Computed values

amorphous Si2N2O, reaction Si-N + H2O → Si-OH + H-N of one molecule with one Si-N bond, at one 1.75 Å bond picked as typical, with the attacked Si bonded to 1 O and 3 N, and the leaving N to 3 Si at angles of 87° and 134° to the bond by PBE0-D3(BJ) on r2SCAN+rVV10 geometries (remark: a learned potential made the glass; the attacked bond doesn't fully break) -> calculated E<sub>g</sub>(Γ) at the transition state 5.83 eV, calculated E<sub>g</sub> (supercell, Γ, product state) 5.85 eV
NH* on mixed Ru/Si-terminated RuSi(110) (CsCl structure) by rev-vdW-DF2 -> sum of net atomic Bader charges over the adsorbate -1.09 e, ΔΦ (after minus before adsorption) at one adsorbate per 0.97 nm² -0.31 eV, highest harmonic vibrational frequency of the adsorbate 3417 cm-1
amorphous oxide of In and Ga in the atomic ratio 3:1, In atom (bonded to 4 O at 2.01 to 2.18 Å), defect-free, quenched sample 2 by DFT-r2SCAN (remark: such values missed their lab check, which had only other elements; a learned potential made the glass) -> ¹¹⁵In NQCC (C_Q) -324 MHz, EFG tensor asymmetry 0.30
an O vacancy with added H near the interface of amorphous Al2O3 on amorphous InGaZnO4, 1.5 Å into the amorphous InGaZnO4 from interface 1 by DFT-HSE06 (remark: one site in one model; shallow levels aren't counted; the passivant doesn't stay bonded at the defect; a nearby site is lower; a lower state of another sort isn't counted) -> charge state stable throughout the band gap of amorphous InGaZnO<sub>4</sub> 3 e
the gas-phase reaction HfCl3(Me-amd) → HfCl3 + Me-amd, Me-amd: N,N'-dimethylacetamidinato by CCSD(T)//PBE0-D3(BJ) (remark: not checked against measurements; the program warned about an electronic state) -> bond-breaking enthalpy at 298 K 518.1 kJ/mol
V_N defect in the interface region of Si<sub>4</sub>O<sub>5</sub>N<sub>2</sub> on Si(001), 1.0 Å into the amorphous Si4O5N2 from interface 2, at a site bonded to 3 Si by TASK (remark: one site in one model; one charge is only metastable; the defect moves or rebonds away from this site; the same calculation in HSE06 missed its lab check) -> E<sub>t</sub> − E<sub>v</sub> (0/-1), Si 1.09 eV
Rh(111) with adsorbed Rh(C<sub>2</sub>H<sub>4</sub>)<sub>2</sub> by r2SCAN+rVV10//rev-vdW-DF2 (remark: the same calculation in rev-vdW-DF2 missed its lab check; the slab's lower magnetic state isn't used) -> E<sub>form</sub> (ref. Rh(s), CH<sub>4</sub>(g), H<sub>2</sub>(g)) 3.62 eV
amorphous SiO2 with 4.1 Si-CH3 per nm², C atom (in a molecule with no bond to the surface; bonded to H, C and 2 Co) of intact adsorbed dicobalt hexacarbonyl tert-butylacetylene, coverage 0.69 per nm² by PBEsol ΔSCF on r2SCAN+rVV10 geometries (remark: not checked against measurements; one small patch, and a learned potential made the glass) -> core-level C 1s binding-energy shift (relative to C bonded to H, C and 2 Co in gaseous CCTBA) -1.10 eV
ZnO (wurtzite), Mg content 66.7% of cation sites, (0001) film at -3% biaxial strain, one quasi-random Mg32Zn16O48 cell by DFT (LDA) (remark: the same calculation in HSE06 missed its lab check) -> calculated band gap (counting any defect levels) 2.45 eV
amorphous oxide of In and Ga in the atomic ratio 2:1, O atom (bonded to 2 In and 2 Ga; 3.70 Å from the defect) at interstitial H (charge +1; as a hydroxyl; nearest metals Ga at 2.4 Å, In at 2.7 Å, Ga at 2.8 Å, Ga at 3.0 Å and In at 3.2 Å) by DFT-r2SCAN (remark: not checked against measurements; a learned potential made the glass; without the cell's charged background, about 0.2 eV higher per unit of positive charge; with the core hole its sign may differ) -> O 1s XPS binding energy shift (initial-state approximation) referenced to the mean of all O sites in the defect-free film -0.03 eV, O 1s BE shift (initial state only, same atom, defective minus pristine) 0.07 eV
a shorted capacitor of tetragonal (P4mm) PbZr0.5Ti0.5O3 (001) between VO2-ended SrVO3(001) electrodes, 17 cation planes thick, ending in PbO, ordered alloy, cubic perovskite SrVO3 strained to fit the film, abrupt single-domain model, planes counted from the interface that the polarization points away from by r2SCAN+rVV10 (remark: not checked against measurements) -> avg. cation Bader charge, cation plane no. 13 1.40 e, avg. cation Bader charge, cation plane no. 14 2.46 e, avg. cation Bader charge, cation plane no. 15 1.40 e, avg. cation Bader charge, cation plane no. 16 2.46 e, avg. cation Bader charge, cation plane no. 17 1.38 e
Cu<sub>2</sub>O(100) surface bearing 5.6 bridging OH groups per nm², representing the native oxide of copper, reaction O-H* + HfCl4 → O-HfCl3* + HCl at a full inhibitor layer of (dimethylamino)trimethylsilane (bound by SiMe3(NMe2) + H* → SiC3H9* + C2H7N; 2.8 per nm²), 1.43 nm² cell, gas at 10 Pa by transition-state theory on optB88-vdW//r2SCAN+rVV10 (remark: not checked against measurements; from a constrained structure, not a true saddle; the products lie above the transition state; with estimated vibrations) -> log10 of the surface reaction rate constant relative to the adsorbed state, k in s⁻¹, T = 250 °C -0.4
gaseous Hf(OSi(OSiH3)3)(CH3)2Cp by ωB97X-D3(BJ) -> μ 1.99 D
LaRu<sub>2</sub>Al<sub>2</sub>B (P4/mmm, tetragonal), r2SCAN structure by r2SCAN + spin-orbit coupling -> G/A (ballistic) across (001) 0.338 ×10¹⁵ S/m², G/A (ballistic) across (100) 0.278 ×10¹⁵ S/m², G/A (ballistic) across (110) 0.268 ×10¹⁵ S/m², G/A (ballistic) across (101) 0.316 ×10¹⁵ S/m², G/A (ballistic) across (111) 0.297 ×10¹⁵ S/m²
reactant complex of the gas-phase oxidative addition Ru(chd)(CO)2 + Si2H6 → Ru(SiH3)2(chd)(CO)2, singlet; chd: 1,3-cyclohexadiene by ωB97X-D3(BJ) -> breaking Si–Si bond length 2.33 Å, Mayer bond order of the breaking Si–Si bond 0.93, ruthenium–silicon distance of the shorter bond formed during the reaction 2.43 Å, MBO of the shorter Ru–Si bond formed by the reaction 0.66, internuclear distance R(Ru–Si) for the longer bond formed on going from reactants to products 3.81 Å, Ru-Si Mayer index, longer of the reaction's new bonds 0.03
a 5-atom Cu cluster on monolayer MoS2, lowest flat-lying form by r2SCAN+rVV10 -> minimum Cu–Cu distance within the cluster 2.34 Å, shortest distance to a surface S atom 2.20 Å, Bader charge transfer from the cluster to the support (positive when the cluster loses electrons) 0.71 e, net Hirshfeld spin moment of the cluster 0.5 μ_B, adhesion energy of the cluster to the support, without cluster relaxation energy (positive = attractive) 3.37 eV
gaseous CF3CH=CHF, name: (E)-1,3,3,3-tetrafluoropropene by ωB97X-D3(BJ) -> minimum Hirshfeld charge on a single F atom -0.09 e, maximum Hirshfeld atomic charge q<sub>max</sub>(F) -0.06 e, minimum Hirshfeld charge on a single CH group -0.04 e, maximum Hirshfeld partial charge among the CH groups 0.13 e, stockholder (Hirshfeld) charge on the C atom that carries no H 0.21 e
AlN (P63mc), wurtzite structure, in compression along [2-1-10], other stresses relaxed by DFT-r2SCAN (remark: past the first instability in r2SCAN) -> lowest normal-mode frequency of a small supercell at 16% compression strain (center-of-mass translations omitted, negative for an unstable mode) 3.59 THz, lowest normal-mode frequency of a small supercell at 18% compression strain (center-of-mass translations omitted, negative for an unstable mode) 3.12 THz, lowest normal-mode frequency of a small supercell at 28% compression strain (center-of-mass translations omitted, negative for an unstable mode) -19.42 THz
elementary step CH<sub>3</sub>CCH* + * → CH<sub>2</sub>CCH* + H* on Mo(110) by harmonic transition-state theory on optB88-vdW//rev-vdW-DF2 (remark: the same calculation in rev-vdW-DF2 missed its lab check on barriers) -> log₁₀ of the forward rate constant k<sub>f</sub> (s⁻¹) at 200 °C 6.4, log₁₀ of the forward rate constant k<sub>f</sub> (s⁻¹) at 300 °C 7.5, log₁₀ of the forward rate constant k<sub>f</sub> (s⁻¹) at 400 °C 8.4, log10 of the site-normalized backward rate constant in s⁻¹ at unit coverages, 300 °C 8.0, common logarithm of the reaction probability per molecule striking the surface from the gas at 300 °C 0.0
Ti(cyclo[CCHCHCHCHCH])(C6H6) adsorbed on Si-terminated TiSi(210) (axes b < c < a) by rev-vdW-DF2 (remark: this method missed its lab check) -> E<sub>form</sub> (ref. Ti(s), CH<sub>4</sub>(g), H<sub>2</sub>(g)) 11.15 eV
gas-phase reaction Nb(vinyl)Cl4 → NbCl4 + vinyl by PBE0-D3(BJ) -> initial-state Nb-C bond length for the ligand that is lost 2.121 Å, total Wiberg-Mayer bond order to the leaving ligand 0.92, relaxed force constant of the dissociating bond 195 N/m, QTAIM charge of the leaving ligand in the reactant -0.29 e, vertical bond dissociation energy, electronic energy only 292 kJ/mol
non-resonant production of the fragment ion pair Ta⁺ + OH⁻ by electron impact on gaseous Ta(OH) by ωB97M-V//ωB97X-D3(BJ) (remark: not checked against measurements; an atom's spin-orbit lowering may be too small) -> thermodynamic energy threshold E<sub>thr</sub> at 0 K 10.68 eV
S dopant at the fcc-Cu Σ27[1-10](115) STGB, substituting for Cu 0.7 Å from the boundary plane, one solute atom per 1.00 nm² by DFT-r2SCAN (remark: this method missed its lab check) -> segregation energy ΔE<sub>seg</sub> from a bulk Cu substitutional site (negative if bound) -0.33 eV
interstitial H in amorphous In-Ga-Zn oxide (In:Ga:Zn = 10:1:1), 177-atom sample no. 4 by DD-PBE0 (remark: a learned potential made the glass; the activation energy is too high, to judge by measurements) -> E<sub>m</sub> (long-range, from the deepest site), q = +1 1.49 eV
otherwise adsorbate-free AlAs(110) surface, reaction AsH3(g) + CH3* → AsH2* + CH4(g) (exchange with a surface group; the molecule's H atom bonds to the surface group's C atom, and the rest of the molecule stays on the surface) at a surface Al atom, a neighbouring As bears H, 1.36 nm² cell by transition-state theory on RPBE//r2SCAN+rVV10 (remark: not checked against measurements; the barrier may be largely the molecule's release from another site) -> log10 of the number of barrier crossings per second per free site from the gas at 1 Torr, 400 °C -9.0, log10 of the number of barrier crossings per second per free site from the gas at 1 Torr, 550 °C -7.0, log10 of the number of barrier crossings per second per free site from the gas at 1 Torr, 700 °C -5.6, log10 of the rate constant in s⁻¹ from the adsorbed state at 400 °C -0.1, log10 of the rate constant in s⁻¹ from the adsorbed state at 550 °C 2.1
Si<sub>3</sub>N<sub>4</sub> (P6<sub>3</sub>/m, hexagonal), β-Si3N4-type structure, in shear on (01-10) along [2-1-10], other stresses relaxed by DFT-r2SCAN -> shortest interatomic distance d(Si–N) at the highest stress for pairs that were neighbours before straining 1.7 Å, length of the longest original Si–N bond at the stress maximum 1.79 Å
diamond cubic Si (Fd-3m), Bi on Si's site next to C on Si's site, charge 0, C3v symmetry, local vibrational mode: the only one, 2-fold degenerate by RPBE at r2SCAN's lattice -> harmonic vibrational frequency (64-site supercell, single k-point) 683 cm-1
CH<sub>2</sub>OH(ads) → CH<sub>2</sub>(ads) + OH(ads) on mixed-terminated (Hf/N) HfN(100) by rev-vdW-DF2 (remark: this method missed its lab check; the program warned about an electronic state) -> activation energy from the adsorbed reactant 0.49 eV
amorphous InGaZnO<sub>4</sub>, O atom (of a hydroxyl; neighbours Zn at 2.00 Å (which has 4 O), In at 2.17 Å (5 O); H at 0.970 Å; 0.97 Å from the defect) at interstitial H (charge +1; as a hydroxyl; nearest metals Zn at 2.4 Å, Ga at 2.5 Å, In at 2.8 Å, In at 2.9 Å and Zn at 2.9 Å) by LAK ΔSCF on r2SCAN geometries (remark: a learned potential made the glass; includes a lasting rearrangement of the glass; without the cell's charged background, about 0.2 eV higher per unit of positive charge) -> O 1s core-level binding energy shift relative to the O average in the defect-free film 1.48 eV
clean β-Ga<sub>2</sub>O<sub>3</sub>(010) surface, reaction Ga(HCOO)2* + HCOOH(g) → Ga(HCOO)3* + H* (on O) at a top Ga atom (originally bonded to 3 O), 1.37 nm² cell by RPBE//r2SCAN+rVV10 (remark: not checked against measurements; a state may be metastable; the surface is metastable, as it has a lower form) -> ΔE<sub>uptake</sub> of the ligand -1.39 eV
amorphous In-Ga-Zn oxide (In:Ga:Zn = 2:1:2), O atom (bonded to 1 In, 1 Ga and 1 Zn; 3.32 Å from the defect) at interstitial H (charge -1; as a hydroxyl; nearest metals Ga at 2.5 Å, Ga at 2.6 Å, Zn at 2.7 Å, Zn at 2.7 Å and Zn at 3.0 Å) by HSE06 on r2SCAN geometries (remark: such values missed their lab check; a learned potential made the glass; it may ionize in a larger cell; metals trap two of the electrons, and in HSE06 such forms are almost never as stable as charge +1; includes a lasting rearrangement of the glass) -> oxygen-17 quadrupolar coupling C_Q 6.09 MHz
zincblende InAs, Ge substitutional on In, charge +1, no free-carrier scattering, 1e20 defects/cm³ by r2SCAN + T-matrix and Boltzmann transport (remark: this method missed its lab check on dopants that give free carriers; the defect's scattering is probably a little low; the host's gap nearly or wholly closes in this functional) -> lattice thermal conductivity κ<sub>L</sub> at 200 K 28.5 W/mK, lattice thermal conductivity κ<sub>L</sub> at 400 K 13.9 W/mK, lattice thermal conductivity κ<sub>L</sub> at 600 K 8.81 W/mK